Calculated properties

1. TiPdNiSn (F-43m, No. 216): DFT-LDA (remark: without LO-TO splitting) highest optical phonon frequency at Γ 198 1/cm
2. CdHg2ZnS4 (Cm): DFT (PBEsol) (remark: without LO-TO splitting) highest optical phonon frequency at Γ 311 1/cm
3. BeCd2ZnTe4 (R3m), +2% biaxial strain in the (0001) plane: r2SCAN meta-GGA (remark: without LO-TO splitting) highest optical phonon frequency at Γ 460 1/cm
4. Hf2C (P-3m1, No. 164), at the lattice parameters of Ta2C: PET-MAD-S 1.6 (machine-learned potential) (remark: without LO-TO splitting) highest optical phonon frequency at Γ 632 1/cm
5. V3W (Fm-3m, No. 225): r2SCAN meta-GGA (remark: without LO-TO splitting) highest optical phonon frequency at Γ 285 1/cm
6. NaAgS (Cmme, No. 67): r2SCAN meta-GGA (remark: without LO-TO splitting) highest optical phonon frequency at Γ 321 1/cm
7. Ta4NiCo (I422, No. 97), +1.5% uniaxial deformation along [001], cell otherwise fixed: r2SCAN meta-GGA (remark: without LO-TO splitting) highest optical phonon frequency at Γ 318 1/cm
8. Tl3Cd2Cl7 (I4/mmm, No. 139): HSE06 hybrid DFT (remark: without LO-TO splitting) highest optical phonon frequency at Γ 233 1/cm
9. MgCdInBi (Pmmm): DFT (PBEsol) (remark: without LO-TO splitting) highest optical phonon frequency at Γ 177 1/cm
10. MgZnO2 (C2/m, No. 12), P = 5 GPa: DFT (PBEsol) (remark: without LO-TO splitting) highest optical phonon frequency at Γ 552 1/cm
11. MnCo (Pmma), -0.5% biaxial strain in the (001) plane: HSEsol (remark: without LO-TO splitting) highest optical phonon frequency at Γ 345 1/cm
12. La2B3C (Imm2): PET-OMAD-S (machine-learned potential) (remark: without LO-TO splitting) highest optical phonon frequency at Γ 750 1/cm